DFT results

[HSE06] θ-aluminium oxide, F-N pair (F_O–N_O), most stable configuration of each charge state (remark: not checked against measurements): transition level above valence band (0/-2) = 6.47 eV, pressure coefficient of the transition level's height above the valence band (0/-2) = 16 meV/GPa, pressure coefficient of the transition level's depth below the conduction band (0/-2) = 29 meV/GPa
[a collision-limit estimate on ωB97M-V//PBE0-D3(BJ)] gas-phase reaction [MoF5]2 → 2 MoF5 (remark: not checked against measurements; a ground state's spin is unsure): log10 of an upper bound on the high-pressure rate constant in s⁻¹ (200 °C) = 7.0, log10 of an upper bound on the high-pressure rate constant in s⁻¹ (300 °C) = 9.3, log10 of an upper bound on the high-pressure rate constant in s⁻¹ (400 °C) = 10.8
[r2SCAN+rVV10] otherwise H-passivated Ge(110) surface, reaction SbH3(g) → SbH2* + H* (dissociative adsorption) at two bonded surface atoms (bare Ge and bare Ge), 1.36 nm² supercell (remark: not checked against measurements): adsorption energy before reaction (negative if bound) = -0.70 eV, reaction energy (from the separated reactants to the product) = -2.08 eV
[rev-vdW-DF2 on r2SCAN+rVV10 geometries] amorphous carbon-doped silicon oxide (SiCOH) with a methyl/Si molar ratio of two thirds (represented by Si27C18O45H54), reaction Si-O + HCl → Si-Cl + H-O of one molecule with one Si-O bond, at one 1.64 Å bond selected for a low product energy, attacked Si coordinated by 3 O and 1 C, leaving O by 2 Si, Si–O–Si angle 140° (remark: the same calculation in r2SCAN+rVV10 missed its lab check on reaction energies; the glass is a bond-switching model): reaction energy (from the free gas and the empty glass, negative if favourable) = -0.23 eV
[B2GP-PLYP-D3(BJ)//ωB97X-D3(BJ)] gas-phase dissociation AlH2(OtBu) → AlH(OtBu) + H (remark: not checked against measurements): bond dissociation energy at 0 K = 3.50 eV
[LAK] CaAuCd in Pnma, r²SCAN geometry, b < a < c setting: ballistic conductance per area (across the (001) plane) = 0.418 ×10¹⁵ S/m², ballistic conductance per area (across the (100) plane) = 0.388 ×10¹⁵ S/m², ballistic conductance per area (across the (010) plane) = 0.457 ×10¹⁵ S/m², ballistic conductance per area (across the (110) plane) = 0.477 ×10¹⁵ S/m², ballistic conductance per area (across the (101) plane) = 0.407 ×10¹⁵ S/m², ballistic conductance per area (across the (011) plane) = 0.476 ×10¹⁵ S/m²
[HSE06 on r2SCAN geometries (VASP)] Si (elemental silicon) in Fd-3m, As substituting for Si at the (111) coherent twin boundary, +1 charge state, referenced to the corresponding site in the bulk (remark: not checked against measurements): site energy (1.2 Å from the fault's middle, in hexagonal stacking) = -0.013 eV, site energy (2.0 Å from the fault's middle, in cubic stacking) = 0.013 eV
[r2SCAN-D4//ωB97X-D3(BJ)] gas-phase dissociative electron attachment e⁻ + Bi(NMe2) → Bi⁻ + NMe2 (remark: not checked against measurements; a ground state's spin is unsure): thermochemical threshold energy at 0 K = 0.32 eV
[rev-vdW-DF2 on r2SCAN+rVV10 geometries] GaSe monolayer, free-standing, with one top-side Se point vacancy and one Bi atom (remark: the same calculation in r2SCAN+rVV10 missed its lab check; may not be converged): binding energy (at its deepest site, against the free atom, positive if bound) = 2.70 eV, energy relative to the free atom (at the transition state for passing through) = 0.24 eV, energy relative to an adatom on the pristine sheet (at its deepest site) = -2.42 eV, energy relative to an adatom on the pristine sheet (at the transition state for passing through) = 0.52 eV
[r²SCAN] Cl substituting for Co at the coincidence interface of Si-terminated CoSi2(111) with Ti(0001), most stable site, one solute atom per 0.86 nm², matched at 7:12 surface cells, rotated by 10.9°, Ti strained by -2.2% and -2.2% (remark: an idealized interface, with no sites tried inside the Ti; the partner has distorted; a lower, rearranged form isn't counted; the host has moments that may be an artifact; the interface was relaxed in a higher electronic state): shortest Cl-Ti distance from the solute = 2.31 Å, shortest Cl-Si distance from the solute = 2.65 Å, Bader charge of the Cl solute = -0.89 e, Hirshfeld magnetic moment of the Cl solute = 0.00 μB, Voronoi volume of the Cl solute = 15.2 Å³
[r2SCAN with semicore states] a-In–Ga–Zn–O with cation ratio In:Ga:Zn = 1:1:2, O atom (bonded to 2 In, 1 Ga and 1 Zn at 1.81 to 2.35 Å), pristine structure from quench run 4 (remark: such values missed their lab check; a learned potential made the glass): quadrupole coupling C_Q of ¹⁷O = -3.67 MHz
[PBE0-D3(BJ)//ωB97X-D3(BJ)] gaseous Si(vinyl)2, name: divinylsilicon (remark: not checked against measurements): vertical ionization energy = 8.00 eV, adiabatic ionization energy = 7.50 eV, vertical electron affinity = 0.94 eV, adiabatic electron affinity = 1.13 eV, anion vertical detachment energy = 1.14 eV
[scalar-relativistic MP2] neutral F atom interacting with a neutral Ta atom in vacuum, lowest state found, E(AB) − E(A) − E(B) (remark: not checked against measurements; lacks spin-orbit coupling, which matters here): interaction energy (1.4 Å apart) = -0.335 eV, interaction energy (1.5 Å apart) = -3.535 eV
[PBE0-D3(BJ)/SMD//B3LYP-D4] breaking of the Si-N bond by F⁻(aq) in silicon nitride modeled as the cluster Si(NH2)2F-NHSiH3, explicit solvation by 3 further H2O, 1 mol dm⁻³ etchant, by an associative mechanism (remark: this method missed its lab check; ωB97M-V's Si-N barriers are far below those from measured etch rates): Gibbs energy barrier at 25 °C (largest rise from the reactants or any minimum reached first) = 73.9 kJ/mol, log10 of the Eyring rate per bond in s⁻¹ (25 °C, 1 mol/L of etchant) = -0.2
[PBE0-D3(BJ)/SMD//B3LYP-D4] HF2⁻ attack in aqueous solution that breaks the Si–Si bond of SiH-Si at a (111)-type corner of a ten-atom silicon cage passivated with hydrogen, explicit solvation by 3 further H2O, 1 mol dm⁻³ etchant, by an associative mechanism (remark: this method missed its lab check): Gibbs energy of the reactant complex relative to the separated reactants (25 °C) = 29.9 kJ/mol, Gibbs energy of the first transition state relative to the separated reactants (Si-F forms and 2 H transfers, 25 °C) = 76.5 kJ/mol, Gibbs energy of the intermediate relative to the separated reactants (adduct, 25 °C) = 67.7 kJ/mol, Gibbs energy of the second transition state relative to the separated reactants (Si-Si breaks and H transfer, 25 °C) = 128.3 kJ/mol, Gibbs energy of the product complex relative to the separated reactants (25 °C) = -2.2 kJ/mol
[PBEsol] rutile TiO2 with 2 Ti replaced by Dy and 1 oxygen vacancy in a supercell of 8 formula units, lowest-energy ordering found, stress-free Imm2 structure, ideal rutile setting with a ≤ b (remark: the same calculation in PBEsol on the r2SCAN+rVV10 structure missed its lab check): optical permittivity along a = 5.34, optical permittivity along b = 5.34, optical permittivity along c = 5.93
[ωB97M-V/C-PCM//B3LYP-D4] Si–O bond cleavage in Si(OSiH3)2(OH)-OSiH3 (a cluster model of SiO2) by H3PO4 together with H3O⁺ in aqueous solution, associative route in 1 M pre-associated etchant with 3 extra explicit solvent waters (remark: this method missed its lab check): Gibbs energy of the product complex relative to the separated reactants (25 °C) = 38.5 kJ/mol
[r²SCAN] D022-TiGa3: lattice constant a = 3.7616 Å, lattice constant c = 8.7313 Å [measured: a = 3.789, c = 8.734 Å (D022)]
[rev-vdW-DF2] solid Zn(tBu)2, Pnma molecular crystal, 4 f.u. per primitive cell (remark: this method missed its lab check on differences between like compounds; melting and decomposition are ignored; this method overstates metal-organics' vapor pressures, on average over tenfold; a very soft mode may overstate the entropy and pressure; this functional's sublimation energies depend on the pseudopotentials): log10 of the vapor pressure in Pa (-25 °C) = 0.1, log10 of the vapor pressure in Pa (25 °C) = 2.7, log10 of the vapor pressure in Pa (75 °C) = 4.4, sublimation temperature at a vapor pressure of 1 Torr = 286 K
[rev-vdW-DF2//r2SCAN+rVV10] ZnF2(110), reaction ZnBr* + F* + HBr(g) → ZnBr2* + HF(g) at a top Zn atom (originally bonded to 5 F), 1.65 nm² cell (remark: not checked against measurements): reaction energy of the ligand's uptake = -0.30 eV
[rev-vdW-DF2] reaction MoOCl4* + B* → MoOCl3* + BCl* on the Mo(321) surface (remark: this method missed its lab check; a much lower path may exist; only an estimate, as no saddle converged; further bonds break past the saddle): activation barrier from the separately adsorbed reactants = 1.67 eV
[rev-vdW-DF2 on r2SCAN+rVV10 geometries] one Ag atom on free-standing monolayer 1T-SnS2 with one S vacancy in the upper face (remark: not checked against measurements): barrier to pass through the sheet from where it lands (from above) = 1.33 eV, barrier to pass through the sheet from where it lands (from below) = 1.37 eV
[scalar-relativistic LDA] neutral K atom interacting with a neutral Zn atom in vacuum, lowest state found, E(AB) − E(A) − E(B) (remark: not checked against measurements): interaction energy (0.2 Å apart) = 10617.4 eV, interaction energy (0.25 Å apart) = 6510.7 eV, interaction energy (0.3 Å apart) = 4185.8 eV, interaction energy (0.35 Å apart) = 2829.5 eV, interaction energy (0.4 Å apart) = 2004.7 eV, interaction energy (0.45 Å apart) = 1470.3 eV
[PBEsol on rescaled r2SCAN geometries] Cu (copper) in Fm-3m, pair of substitutional silver (replacing copper) and interstitial nitrogen atoms, periodic simulation cell of 108 sites (remark: not checked against measurements; only an order of magnitude, with no vibrational entropy): log10 of the equilibrium pairing constant (the pairs' concentration over the product of the lone atoms', all per host atom, in dilute solution at 100 °C) = 2.2, log10 of the equilibrium pairing constant (the pairs' concentration over the product of the lone atoms', all per host atom, in dilute solution at 400 °C) = 1.8
[transition-state theory on optB88-vdW//r2SCAN+rVV10] a-SiO2 (4.1 OH/nm²), reaction O-[C4H12NSi]* + HfCpCl3 → O-Hf(C5H5)Cl2* + [C4H12NSi]Cl (HfCpCl3 = trichloro(cyclopentadienyl)hafnium) at a full inhibitor layer of bis(dimethylamino)dimethylsilane (bound by SiMe2(NMe2)2 + H* → SiC4H12N* + C2H7N; 2.1 per nm²), surface cell area 1.45 nm², p = 10 Pa (remark: not checked against measurements; one patch of a glass that a learned potential made; the slab has a lower form; with estimated vibrations): log10 of the rate constant of the reaction from the adsorbed state in s⁻¹ (250 °C) = -11.4
[r2SCAN+rVV10+SOC] Co interstitial inside the layer of free-standing monolayer 2H-WSe2 (remark: the same atoms are lower as another defect; such values missed their lab check): transition level above valence band (+1/0) = -0.26 eV, transition level below conduction band (+1/0) = 1.67 eV, transition level relative to the vacuum level (+1/0) = -5.35 eV, transition level above valence band (0/-1) = 0.79 eV, transition level below conduction band (0/-1) = 0.63 eV, transition level relative to the vacuum level (0/-1) = -4.30 eV
[r2SCAN+rVV10] otherwise H-terminated 4H-SiC(000-1) with bilayer steps, reaction Br* + H* → HBr(g) (recombinative desorption) at an atom of a step's edge and the lower terrace's nearest (Si-Br and C-H), 2.62 nm² supercell (remark: this method missed its lab check on barriers; a spin crossing wasn't calculated): activation barrier = 4.13 eV
[ωB97M-V/C-PCM//B3LYP-D4] Si-Si bond cleavage in SiH2(OH)-SiH(SiH3)2 (a cluster model of silicon) by F⁻ in aqueous solution, explicit solvation by 3 further H2O, 1 mol dm⁻³ etchant, by an associative mechanism (remark: this method missed its lab check; the change with temperature is unreliable): log10 of the Eyring rate per bond in s⁻¹ (80 °C, 1 mol/L of etchant) = 5.9
[optB88-vdW//rev-vdW-DF2] the reaction Ru(tmm)(CO)3(g) + 3 O2(g) → Ru(s) + 2 CO2(g) + 5 CO(g) + 3 H2(g), tmm: trimethylenemethane (remark: this method missed its lab check, putting depositions too far uphill): electronic reaction energy = -7.35 eV, reaction free energy with each gas at 1 bar (200 °C) = -11.97 eV, reaction free energy with each gas at 1 bar (300 °C) = -12.78 eV, reaction free energy with each gas at 1 bar (400 °C) = -13.60 eV
[LAK ΔSCF on r2SCAN geometries] amorphous In-Ga-Zn oxide (In:Ga:Zn = 4:1:1), Ga atom (with a share of the trapped electrons; neighbours O at 1.86, 1.86 and 1.92 Å; nearest metal In at 2.61 Å; 2.62 Å from the defect) at an O vacancy holding one H (charge -1; as H on metal; the missing O was bonded to 3 In and 1 Ga; nearest metals In at 2.2 Å, In at 2.2 Å, Ga at 2.6 Å, In at 2.9 Å and In at 3.0 Å) (remark: not checked against measurements; a learned potential made the glass; metals trap two of the electrons, and in HSE06 such forms are almost never as stable as charge +1; includes a lasting rearrangement of the glass; without the cell's charged background, about 0.2 eV higher per unit of positive charge): core-level Ga 2p binding-energy shift (relative to its element's mean in the defect-free film) = -0.30 eV
[rev-vdW-DF2] NiCp adsorbed on Al/Ni-terminated NiAl(110) precovered with 12.8 Al per nm², supercell area of 0.94 nm² (remark: this method missed its lab check on clean surfaces): formation energy (against Ni(s), CH4(g) and H2(g)) = 4.22 eV, change in adsorption energy from the clean surface (positive if weaker) = -0.74 eV
[LDA on r2SCAN+rVV10 geometries] vacuum-separated ZrO2 (011) slab containing 8 cation planes and constructed from the nonpolar orthorhombic structure (space group Pbcn), H2O adsorbed on both surfaces at 2 per 38 Å² each, indexed to lattice parameters 5.0, 5.6 and 5.2 Å (remark: the same calculation in r2SCAN+rVV10 missed its lab check; the Pbcn crystal isn't quite a minimum; it may have no barrier to the lower form; rough, as the bare film leaves this phase; only metastable): energy change from the bare film (per H2O taken up, negative if favorable) = -1.564 eV